Calculated properties

| Compound | Space group | Theory | Result |
|---|---|---|---|
| Tl2CdMnF6 | Fm-3m | r²SCAN+U | E above hull 0.0 meV per atom; volumetric mass density 7.09 g/cm³; DFT+SOC formation energy -2.385 eV atom⁻¹ |
| Ca2MnGeO6 | P2_1/c | r²SCAN+U | m_e* (DOS) 1.3 mₑ; conduction band effective density of states N_c at room temperature 3.6e+19 per cm³; E(next same-spin CB) − E(lowest CB) 0.00 eV; energy distance to the bottom of the conduction band of opposite spin 1.19 eV; hole eff. mass 4.7 mₑ; hole DOS mass m_dh 6.4 mₑ |
| Mg2Ir2Si | P4/mbm | DFT (r2SCAN) | absorptive part of the interband relative permittivity at 3 eV 15; absorptive part of the interband relative permittivity at 5 eV 9.4 |
| RbScGa2Cl6 | R3 | r²SCAN+rVV10 shifted to the HSE06 gap | refractive index perpendicular to the c axis at 589 nm 1.95; index of refraction along c at a wavelength of 589 nm 1.91 |